Simulation summary

formula	space group	case	theory	result
B2 VRu	-	Ir_V center, site fraction 1/16	SCAN+rVV10	average DOS within approximately ±0.4 eV of the Fermi level 1.087 states/eV per atom
hexagonal Zr₁₀Ga₃Bi₃	P-62m, hexagonal	neutral V_Ga center, simulation box of 32 atoms	GAM	average DOS within approximately ±0.4 eV of the Fermi level 0.780 states/eV per atom
A15 Nb₃Si	Pm-3n, cubic	Li_Nb center, site fraction 1/24	DFT-PBEsol	average DOS within approximately ±0.4 eV of the Fermi level 0.912 states/eV per atom
ScAgZnAl	F-43m	(110) surface, 4.5 Å film	DFT-PBEsol	electron work function 4.20 eV
In2AlGaSSe3	Pm	-	rev-vdW-DF2	conduction-band effective mass 0.15 mₑ
(100)-oriented tetragonal ordered In₀.₈Ga₀.₂As₀.₈Sb₀.₂ surface	I-4m2, tetragonal	8.6 Å thin film	DFT (LDA)	CBM depth below vacuum 4.20 eV
tetragonal ordered Hf₂In₀.₅Ga₀.₅	P4/mcc, tetragonal	neutral V_Hf center, simulation box of 24 atoms	DFT-r2SCAN	average DOS within approximately ±0.4 eV of the Fermi level 0.822 states/eV per atom
(001)-oriented monoclinic Y₄PdNi surface	C2/c, monoclinic	10.2 Å thin film	DFT-HSE06	average DOS within approximately ±0.2 eV of the Fermi level 0.802 states/eV per atom
orthorhombic ordered Cd₂Zr₀.₅Ti₀.₅O₄	P222₁, orthorhombic	-	DFT-r2SCAN	mean interatomic distance between zirconium and its 6 nearest neighbouring atoms 2.108 Å
monoclinic Pd₃Ni₃Ag₂Sn₄	P2/m, monoclinic	neutral V_Pd center (11-fold site), 24-atom simulation cell, with respect to the elemental phases	DFT-PBEsol	formation energy 0.56 eV
(11-20)-oriented rhombohedral Ti₃AgTe₆ surface	R-3, rhombohedral	9.8 Å thin film	DFT-r2SCAN	electron work function 5.04 eV
trigonal TiNiAl₂	P3m1, trigonal	Au_Ni center, site fraction 1/9	DFT-r2SCAN	ΔE_sub 0.25 eV